Ir₄Ti₃Mg [#166] was studied in DFT (PBEsol) (remark: doubtful: the cell is unstable against strain in DFT), where its c11 equals 277.0 GPa, its c12 equals 215.2 GPa, its c13 equals 137.2 GPa, its c33 equals 360.2 GPa and its c44 equals -56.74 GPa. Within r2SCAN meta-GGA, CsClF₆ [#166] is found to have a cell volume per atom of 17.5 Å³ per atom.